Computed values

Q: What does r2SCAN+rVV10 give for the Pa(110) [I4/mmm]/Sn(110) [I4₁/amd] interface?
A: The ideal work of separation (W_sep) is 2.27 J/m^2, the shortest nearest-neighbour distance across the interface is 3.13 Å and the work function of Pa minus that of Sn is -0.837 eV.

Task: estimate the r2SCAN+rVV10 result for P63/mmc InSe(0001) on Fm-3m K2PtCl6(111).
Answer: ideal work of separation (W_sep) 0.241 J/m^2, shortest nearest-neighbour distance across the interface 3.39 Å and interface dipole (ID) 0.0975 eV

Task: estimate the r2SCAN+rVV10 result for the RuB₂(110) [Pmmn]/InS(100) [Pnnm] interface (remark: this method failed a lab check: work of separation).
Answer: ideal work of separation (W_sep) 1.05 J/m^2

Task: estimate the r2SCAN+rVV10 result for Ccce AuSn4(010) on Pnnm PtGe2(101).
Answer: ideal work of separation (W_sep) 1.51 J/m^2, shortest nearest-neighbour distance across the interface 2.68 Å and work function of AuSn₄ minus that of PtGe₂ -0.565 eV